Simulation summary

Calculations on an O atom (bonded to 1 Ga and 2 Zn at 1.81 to 1.93 Å) in low-density amorphous structure of InGaZnO$_4$ at 5.53 grams per cubic centimetre (melt-quench model no. 8, without defects) with LAK on r²SCAN geometries (remark: such values missed their lab check; a learned potential made the glass) yield a quadrupole coupling C_Q of ¹⁷O of 4.00 MHz.